formula  symmetry  theory  remark  formation energy [eV per atom]  measured
Nb5Ge  Cmmm  r²SCAN  -  -0.19  -
Sr2SnPbSi  Pm  r²SCAN  -  -0.48  -
Y2ZrN2  R-3m  LDA  doubtful: it includes the strain energy of another functional's geometry  -1.69  -
GeHgS2  P-3m1  PBEsol  -  -0.18  -
Ca3InO  Pm-3m  LAK  -  -1.55  -
NiPtAs4  P21/c  r²SCAN  -  -0.42  -
In4AsBi3  P-43m  r2SCAN+D3(BJ)  doubtful: it includes the strain energy of another functional's geometry  -0.09  -
Pb2HfNbO6  R3m  SevenNet-l3i5 (machine-learned potential)  -  -2.22  -
Mg2CdZn3O6  P3m1  LDA  doubtful: it includes the strain energy of another functional's geometry  -2.04  -
Be2Si2BiSb3  C2  r²SCAN  -  0.10  -
Sc7GaN8  Cmmm  r²SCAN  -  -1.91  -
Ta2Mn2Ir3Rh  Fmmm  r²SCAN  doubtful: it relaxed to a cell whose proportions differ from the given one's by over 8%  -0.58  -
Y2LuInO  P4/mmm  r²SCAN  -  -1.55  -
Ba2ScHfO6  Fm-3m  r²SCAN  -  -3.42  -
YGaSe2  R-3m  PET-OMat-S (machine-learned potential)  -  -1.27  -
Li2TaNb5O16  P1  r²SCAN  -  -2.89  -
ZrPdSn  F-43m  PBEsol  -  -0.84  -
ZrCuAl2  P4/mmm  HSE06  doubtful: it includes the strain energy of another functional's geometry  -0.46  -
Ta3TiC2  Pm  PET-OMAD-S (machine-learned potential)  -  -0.69  -
MgInAlSeS3  P1  r²SCAN  -  -1.18  -
CsRbBi2S4  C2  r²SCAN  -  -0.89  -
MgNb2Si2  P4/mbm  BLYP  -  -0.28  -
MgZnTe2  Pmn21  SevenNet-l3i5 (machine-learned potential)  -  -0.67  -
CdHgZn2Se4  I-4  HSE06  -  -0.70  -
AlB2-type BaGa2  P6/mmm  MACE-MPA-0 (machine-learned potential)  -  -0.48  -
Ca3Sr3As4P2  P-62m  r²SCAN  -  -1.26  -
Y2CoGa3  Cm  LDA  doubtful: it includes the strain energy of another functional's geometry  -0.62  -
ZrTa2N  P4/nmm  HSE06  doubtful: it includes the strain energy of another functional's geometry  -0.92  -
Sc2In2O  R-3m  rVV10  doubtful: it includes the strain energy of another functional's geometry  -1.36  -
CsHF2  R-3m  SevenNet-l3i5 (machine-learned potential)  -  -2.30  CsHF2 (I4/mcm): formation enthalpy = -923.8 kJ/mol (single crystal, 298 K)
SrSc2HfO6  R3  HSE06  -  -3.53  -
RhB2  Pmmn  rSCAN  -  -0.09  -